LAK on r2SCAN geometries gives a Zn atom (bonded to 5 O; 3.36 Å from the defect) at interstitial H (charge -1; as H on metal; nearest metals Zn at 1.7 Å, In at 1.9 Å, Zn at 2.6 Å, Zn at 3.4 Å and Ga at 3.4 Å) in InGaZnO4 in the amorphous state (remark: such values missed their lab check; a learned potential made the glass; usually not the lowest form at this charge) a quadrupole coupling C_Q of ⁶⁷Zn of 5.3 MHz.
r2SCAN gives a Zn atom (bonded to 4 O at 1.91 to 2.05 Å) in amorphous phase of In-Ga-Zn-O with 1:1:2 cation stoichiometry (defect-free, quenched sample 5) (remark: such values missed their lab check; a learned potential made the glass; the sign means little, as η is near 1) a quadrupole coupling C_Q of ⁶⁷Zn of -10.3 MHz and a field-gradient asymmetry η of 0.92.
HSE06 on r2SCAN geometries gives a Zn atom (bonded to 4 O; 3.45 Å from the defect) at an O vacancy (charge 0; the missing O was bonded to 2 In and 2 Zn; nearest metals In at 1.8 Å, In at 2.2 Å, Zn at 2.4 Å, Zn at 3.0 Å and Zn at 3.4 Å) in amorphous phase of In-Ga-Zn-O with 1:1:4 cation stoichiometry (remark: such values missed their lab check; a learned potential made the glass; it may ionize in a larger cell) a quadrupole coupling C_Q of ⁶⁷Zn of 9.9 MHz.
r2SCAN gives a Zn atom (bonded to 4 O at 1.92 to 2.17 Å) in amorphous In-Ga-Zn oxide (In:Ga:Zn = 1:2:1) (defect-free, quenched sample 3) (remark: such values missed their lab check; a learned potential made the glass) a quadrupole coupling C_Q of ⁶⁷Zn of 27.9 MHz and a field-gradient asymmetry η of 0.15.